Task: estimate the HSE12 result for the monoclinic RhPtPd4 (001) surface (C2/m, #12) (4.2 Å film).
Answer: work function 5.23 eV

Task: estimate the DFT (PBEsol) result for tetragonal Co2AgAl2 (I4/mmm, #139).
Answer: mean density of states in a window of roughly ±0.4 eV centred on EF 0.734 states/eV per atom, electron spin polarization in an energy window around EF -48.26 % and largest local spin magnetic moment μ_spin 1.166 Bohr magnetons